Within rev-vdW-DF2, Se3Zr [P21/m] (under uniaxial strain of -0.75% in the [100] direction) is found to have a density of states N(E) averaged over approximately EF ± 0.2 eV of 0.094 states/eV per atom, a total energy per atom referenced to zero strain of 0.505 meV per atom and a uniaxial stress σ (positive in tension) of -0.747 GPa. Au2Cu2In3Sn [Pmm2] ((001) plane strained biaxially by +1%) was studied in PBE, where its density of states N(E) averaged over approximately EF ± 0.2 eV equals 0.342 states/eV per atom, its total energy per atom referenced to zero strain equals 1.017 meV per atom and its average in-plane stress (tensile positive) equals 0.804 GPa. BiFe2O6Ru [R3] was studied in r2SCAN, where its density of states N(E) averaged over approximately EF ± 0.2 eV equals 0.469 states/eV per atom, its spin polarisation near the Fermi level equals -98.95 % and its highest spin moment of any atom equals 3.892 Bohr magnetons. GaBSb2 [P-6m2] was studied in LDA, where its density of states N(E) averaged over approximately EF ± 0.2 eV equals 0.428 states/eV per atom and its ⟨vF⟩ equals 8.239 10⁵ m/s.